DFT results

Q: What does rev-vdW-DF2 give for the reaction CHNH2* → NH2* + CH* on Pt(111)?
A: The d(C–N) at the transition state for the bond being cleaved is 2.20 Å, the magnitude of the TS imaginary frequency with the slab atoms held fixed is 448 cm-1, the net atomic Bader charges summed over the adsorbate in the transition state is -0.17 e and the ZPE correction to E_a,fwd is -0.12 eV.

Task: estimate the PBEsol ΔSCF on r²SCAN+rVV10 geometries result for a C atom (bonded to H and 2 C; one of 5 alike) of intact adsorbed aniline on amorphous HfO₂ surface with F at an areal density of 6.7 atoms/nm² (adsorbed at a surface density of 0.84 × 10¹⁴ per cm²) (remark: its lab check passed, but had no case like this; one small patch, and a learned potential made the glass; the surface is metastable, as it has a lower form).
Answer: C 1s core-level binding energy (CLBE, from the surface's pre-adsorption vacuum level, aligned to one measured peak) 290.71 eV

Q: What does r²SCAN+rVV10 give for a surface Al atom (bonded to 3 O, and to N of the adsorbate; 0.5 Å above the adsorbate-free surface's top heavy atom) beside intact adsorbed SiH2(NHtBu)2 on clean α-Al₂O₃(0001) surface (adsorbed at a surface density of 0.73 × 10¹⁴ per cm²) (remark: partly dissociated, with a bond stretched by over 18%; a bond of the surface opens)?
A: The shortest Al–O bond length is 1.71 Å, the largest bonded Al–O distance is 1.85 Å and the distance from surface Al to the bonded N atom of the adsorbate is 1.88 Å.

Q: What does r²SCAN+rVV10//rev-vdW-DF2 give for the reaction Ir(EtCp)(cod)* → Ir(cod)* + (EtCp)* on Ir(111) precovered with 5.6 NH per nm² (1.61 nm² cell, cod: 1,5-cyclooctadiene) (remark: the same calculation in rev-vdW-DF2 missed its lab check on clean surfaces' barriers; the layer has a lower arrangement that the search missed; the layer rearranges into a higher form than its reference, and a lower one may exist; the search may have missed a lower arrangement of the layer; the path may rise further; only an estimate, as no saddle converged)?
A: The energy barrier for the surface reaction from the adsorbed initial state is 2.08 eV and the transition-state level on the energy profile, with the gas-phase reactant as zero is 0.67 eV.

Q: What does r²SCAN+rVV10 give for the etch step (*O)SiF3 + HBr(g) → *OH + SiBrF3(g) (HBr breaking the last Si-O back bond; once the site has reacted with 2 HF) on α-cristobalite SiO₂(101) surface with 4.9 single silanols/nm² (in-plane cell area of 1.63 nm²) (remark: this method missed its lab check on barriers; a higher saddle may lie on the way; the saddle covers only a later part of the step; the saddle covers only part of the step)?
A: The reverse activation energy relative to the adsorbed products is 0.87 eV.

Q: What does rev-vdW-DF2//r²SCAN+rVV10 give for the reaction MoOCl4 → MoOCl3* + Cl* at a full inhibitor layer of (dimethylamino)trimethylsilane (bound by SiMe3(NMe2) → SiC5H14N* + ½ H2; 2.0 per nm²), less one molecule per cell, on clean W(110) surface (supercell area of 1.48 nm²) (remark: not checked against measurements; its electronic state is in doubt)?
A: The E_TS relative to the separated reactants is -6.10 eV.

Q: What does PBEsol on rescaled r²SCAN cells give for amorphous Pd80Si20 (without spin) (remark: not checked against measurements; a learned potential made the glass)?
A: The mass density (ρ_m) is 10.40 g/cc.

Task: estimate the r²SCAN+rVV10 result for O-deficient, Sc-doped monoclinic HfO₂ (P21/c), 12.5% of cation sites holding Sc and 3.12% of O sites empty for charge neutrality (stress-free, Hf₂₈Sc₄O₆₂ SQS supercell, one configuration) (remark: not checked against measurements).
Answer: isotropic aggregate bulk modulus, (K_V + K_R)/2 196 GPa and polycrystalline shear modulus in the Hill approximation 96 GPa